Simulation summary

According to transition-state theory on rev-vdW-DF2//r2SCAN+rVV10, the reaction Mo(CO)6 → Mo(CO)5* + CO* at a full inhibitor layer of butyltrihydroxysilane (bound by Si(nBu)(OH)3 → SiC4H11O3* + ½ H2; 5.6 per nm²), less one molecule per cell, on bare TiN(100) (1.78 nm² cell, gas at 10 Pa) (remark: not checked against measurements; a surface atom is drawn up, over an unknown barrier; from a constrained structure, not a true saddle; its electronic state is in doubt; with estimated vibrations) has a log k (base 10, k in s⁻¹) for the surface reaction from the adsorbed state at 250 °C of -52.5. At the r2SCAN+rVV10 level, the reaction HfCl4 → HfCl3* + Cl* at a full inhibitor layer of 1,2-ethanedithiol (bound by ethanedithiol + OH* → C2H5S2* + H2O; 3.3 per nm²) on OH-terminated amorphous HfO2 (6.7 OH nm⁻²) (simulation cell cross-section 1.19 nm²) (remark: one patch of a glass that a learned potential made) shows a net Bader charge of the reacting O atom at the TS of -1.27 e and a net Bader charge of the reacting Cl atom at the TS of -0.71 e. At the transition-state theory on HSE06-D3(BJ)//r2SCAN+rVV10 level, the reaction O-H* + HfCl4 → O-HfCl3* + HCl at a full inhibitor layer of ethanol (bound by EtOH + OH* → C2H5O* + H2O; 5.6 per nm²), less one molecule per cell, on Cu2O(100) with 5.6 bridging OH/nm² (model of native copper oxide) (1.43 nm² slab cell, gas phase at 10 Pa) (remark: not checked against measurements; with estimated vibrations) shows an Arrhenius activation energy of the reaction from the adsorbed state at 250 °C of 0.88 eV, a base-10 logarithm of the reverse rate coefficient in s⁻¹ at 250 °C of 9.1 and a log10 of the reaction probability at 250 °C of -2.2. According to transition-state theory on r2SCAN+rVV10, the reaction [C6H6N]* + AlCl3 → Cl* + [C6H6N]AlCl2 at a full inhibitor layer of aniline (bound by aniline → C6H6N* + ½ H2; 5.4 per nm²) on bare Cu(111) surface (1.48 nm² slab cell, gas phase at 10 Pa) (remark: not checked against measurements; a lower path may exist; a surface atom is drawn up, over an unknown barrier; an inhibitor lifts off the surface, over an unknown barrier; from a constrained structure, not a true saddle; includes a rearrangement of the surface; the final products' energy is unknown; with estimated vibrations) has a log10 of net reaction events per site per second at 150 °C, disregarding competing reactions of -24.3, a log10 of net reaction events per site per second at 250 °C, disregarding competing reactions of -19.5 and a log10 of net reaction events per site per second at 350 °C, disregarding competing reactions of -16.3. According to transition-state theory on rev-vdW-DF2//r2SCAN+rVV10, the reaction [C7H5O2]* + Ru(tmm)(CO)3 → [C7H5O2]Ru(tmm)(CO)2* + CO (Ru(tmm)(CO)3 = tricarbonyl(trimethylenemethane)ruthenium) at a full inhibitor layer of benzoic acid (bound by PhCOOH + OH* → C7H5O2* + H2O; 3.4 per nm²) on OH-terminated amorphous SiO2 (4.1 OH nm⁻²) (1.45 nm² slab cell, gas phase at 10 Pa) (remark: not checked against measurements; one patch of a glass that a learned potential made; the slab has a lower form; with estimated vibrations) has an Arrhenius activation energy of the reaction from the adsorbed state at 250 °C of 1.95 eV, a log k (base 10, k in s⁻¹) for the surface reaction from the adsorbed state at 250 °C of -6.9, a base-10 logarithm of the reverse rate coefficient in s⁻¹ at 250 °C of 8.5 and a log10 of the reaction probability at 250 °C of -20.7. At the transition-state theory on rev-vdW-DF2//r2SCAN+rVV10 level, the reaction Hf(NMe2)4 → C8H23HfN4* + H* (by C-H scission; Hf(NMe2)4 = tetrakis(dimethylamido)hafnium) at a full inhibitor layer of (dimethylamino)trimethylsilane (bound by SiMe3(NMe2) → SiC5H14N* + ½ H2; 2.2 per nm²), less one molecule per cell, on bare Ru(10-10) surface (0.92 nm² slab cell, gas phase at 10 Pa) (remark: not checked against measurements; crowded by its periodic images; its electronic state is in doubt; r2SCAN+rVV10's magnetism here may be an artefact; with estimated vibrations) shows an Arrhenius activation energy of the reaction from the adsorbed state at 250 °C of 0.31 eV and a log k (base 10, k in s⁻¹) for the surface reaction from the adsorbed state at 250 °C of 5.3. At the HSE06-D3(BJ)//r2SCAN+rVV10 level, the reaction O-H* + Hf(NMe2)4 → O-Hf(NMe2)3* + HNMe2 (Hf(NMe2)4 = tetrakis(dimethylamido)hafnium) at a full inhibitor layer of (dimethylamino)trimethylsilane (bound by SiMe3(NMe2) + H* → SiC3H9* + C2H7N; 2.8 per nm²) on wurtzite-structure (B4) CoO(0001) with 5.7 bridging OH per nm², standing in for the native oxide of cobalt (simulation cell cross-section 1.40 nm²) (remark: not checked against measurements; a product has no bond to the surface, and might desorb; a surface atom is drawn up, over an unknown barrier; its electronic state is in doubt) shows a reaction energy from the separated reactants to the adsorbed products of 1.50 eV. According to rev-vdW-DF2//r2SCAN+rVV10, the reaction MoO2Br2 → MoO2Br* + Br* on bare W(110) surface (simulation cell cross-section 1.13 nm²) (remark: r2SCAN+rVV10 missed its lab check on barriers; a higher saddle may lie on the way; the saddle may be that of another motion) has a transition-state energy referenced to the reactants at infinite separation of -5.03 eV and a largest on-path barrier, referenced to a local minimum along the path of 0.20 eV. At the transition-state theory on optB88-vdW//r2SCAN+rVV10 level, the reaction O-[C8H11O2Si]* + MoCl5 → O-MoCl4* + [C8H11O2Si]Cl at a full inhibitor layer of trimethoxy(phenyl)silane (bound by SiPh(OMe)3 + H* → SiC8H11O2* + CH4O; 1.8 per nm²) on OH-terminated amorphous Al2O3 (7.2 OH nm⁻²) (1.11 nm² slab cell, gas phase at 10 Pa) (remark: not checked against measurements; a product has no bond to the surface, and might desorb; one patch of a glass that a learned potential made; other bonds change too; the separated products may be too high; the slab has a lower form; with estimated vibrations) shows a log10(k_des/s⁻¹) of the gaseous product at 400 °C of 12.7. At the rev-vdW-DF2//r2SCAN+rVV10 level, the reaction N-H* + RuO4 → N-RuO3(OH)* on Si(100)-(2×1) surface with one NH2 and one H per dimer and all NH2 groups aligned on one side of the row (simulation cell cross-section 1.18 nm²) (remark: r2SCAN+rVV10 missed its lab check on barriers) shows a transition-state energy referenced to the reactants at infinite separation of 0.40 eV. According to transition-state theory on optB88-vdW//r2SCAN+rVV10, the reaction Mo(MeCp)(CO)(NO)* + H2 → MoH(MeCp)(CO)(NO)* + H* (with that H on an atom that held the fragment, with further changes of bonds) on amorphous MoO3 with 4.1 OH per nm² (a model of molybdenum's native oxide), carrying the product of Mo(MeCp)(CO)2(NO) → Mo(MeCp)(CO)(NO)* + CO (1.46 nm² slab cell, gas phase at 10 Pa) (remark: not checked against measurements; a spin crossing wasn't calculated; one patch of a glass that a learned potential made; other bonds change too; the precursor's own reaction is doubtful; the product can fall back, so it assumes a further step that takes 1 s) has a log10 of net reaction events per site per second at 150 °C, disregarding competing reactions of -10.7, a log10 of net reaction events per site per second at 250 °C, disregarding competing reactions of -10.7, a log10 of net reaction events per site per second at 350 °C, disregarding competing reactions of -10.8 and a log10 of net reaction events per site per second at 450 °C, disregarding competing reactions of -10.8.